optPBE-vdW gives the (11-20) surface of La3As2S (P-3m1) (12.8 Å film) a work function of 3.06 eV.
HSE06+D3(BJ) predicts that a free-standing 2D crystal of Zr2TiSnTe8 (P2/m) (2 layers thick) has a work function of 5.34 eV.
DFT-HSE06 predicts that the (110) surface of RhPd8 (I4/mmm) (17.4 Å film) has a work function of 5.09 eV.
DFT (LDA) gives the (11-20) surface of AuAg4In (P3m1) (5.9 Å film) a work function of 4.57 eV.
MGGAC predicts that a thin (11-20)-oriented layer of NiAuIn2 (ca. 8 Å thick) has a work function of 4.38 eV.
HISS gives a thin (100)-oriented layer of Ti2Nb3Ru5 (film thickness ~13 Å, {211}-oriented with respect to the parent cubic axes, Co in place of the outermost Ru) a work function of 4.06 eV.
BLYP predicts that the (110) Mg2Y3Ag surface (P4/mmm) (7.8-Å-thick slab) has a work function of 2.41 eV.
DFT-PBEsol predicts that the (001) W4AlSe8 surface (F-43m) (10.1-Å-thick slab) has a work function of 4.61 eV.
DFT-PBEsol gives the (100) famatinite-type InGa3N4 surface (6.9-Å-thick slab) (remark: doubtful: the cell isn't fully relaxed) a work function of 4.73 eV.
DFT-PBEsol predicts that a thin (100)-oriented layer of ScZrIn (t ≈ 8 Å, outermost In atoms replaced with Pb) has a work function of 3.29 eV.
DFT-r2SCAN predicts that the (0001) Mg4In3 surface (P6_3/m) (13.2-Å-thick slab) has a work function of 3.74 eV.
DFT-HSE06 predicts that a thin (100)-oriented layer of Mn2Hg5 (t ≈ 10 Å, outermost Hg atoms replaced with Cd) has a work function of 3.95 eV.
DFT-HSE06 gives a (110) film of LaPt (about 13 Å thick, with Gd for the outermost La) a work function of 3.50 eV.
DFT-r2SCAN predicts that the (100) NbW2 surface (Cmmm) (4.8-Å-thick slab) has a work function of 3.91 eV.
DFT-r2SCAN predicts that a free-standing 2D crystal of Pd2Te2SeS (P3m1) (2 layers thick) (remark: doubtful) has a work function of 6.14 eV.
r2SCAN+SOC gives the (10-10) TiNb2Mo4Al surface (R-3m) (6.5-Å-thick slab) a work function of 3.98 eV.